When Ti3C (#71) is calculated with r2SCAN, the formation energy per atom is -0.5 eV per atom.
We ran HSE06 on MgAs2O6 (#15) and found that its formation energy per atom is -1.6 eV per atom.
When CuHfRuNb7O21 (P1) is calculated with r2SCAN, the formation energy per atom is -2.7 eV per atom.
We ran r2SCAN on Ti8C7 (#164) and found that its formation energy per atom is -0.9 eV per atom.
We ran r2SCANh on InBe6Zn6CuS14 (#146) and found that its formation energy per atom is -1.0 eV per atom.
We ran r2SCAN on Mo4V2N7 (#193) and found that its formation energy per atom is -0.8 eV per atom.
When AlSc4Y7N12 (#6) is calculated with r2SCANh, the formation energy per atom is -1.9 eV per atom.
When TaTiGdO6 (#14) is calculated with r2SCAN, the formation energy per atom is -3.5 eV per atom.
When Y4SiTe3 (Cmmm) is calculated with r2SCAN, the formation energy per atom is -1.5 eV per atom.
We ran HSE06+D3 on K2BaOTe (Imma) and found that its formation energy per atom is -1.7 eV per atom.
We ran r2SCAN on Ta7Ti9N24 (#148) and found that its formation energy per atom is -1.4 eV per atom.
We ran r2SCAN on ordered In0.5Al0.5F2 (#140) and found that its formation energy per atom is -3.2 eV per atom.